| Formula | System | Functional | Remark | Isotropic ⁶⁹Ga hyperfine coupling [MHz] | Principal ⁶⁹Ga hyperfine value (smallest in size) [MHz] | Principal ⁶⁹Ga hyperfine value (middle in size) [MHz] | Principal ⁶⁹Ga hyperfine value (largest in size) [MHz] |
|---|---|---|---|---|---|---|---|
| amorphous InGaZnO₄ | Ga atom (neighbours O at 1.85, 1.85 and 1.88 Å; nearest metal Ga at 2.78 Å; 1.86 Å from the defect) with the most spin in its sphere at an O vacancy holding one H (charge 0; as H on metal; the missing O was bonded to 1 Ga and 2 Zn; nearest metals Zn at 1.8 Å, Ga at 1.9 Å, Zn at 2.0 Å, Zn at 2.7 Å and Zn at 3.3 Å) | HSE06 on r2SCAN geometries | not checked against measurements; a learned potential made the glass; it may ionize in a larger cell; this method's Ga and In couplings were 30 to 70% too small in two measured radicals; the isotropic part lacks core polarization; this form is never the stable one in HSE06 | 2549 | 2470 | 2471 | 2707 |